Computed values

Calculations on monoclinic Ag₂H₆P₂IBr [Pm] with r2SCAN yield a mean distance from the P site to its 3 nearest neighbours of 1.409 Å.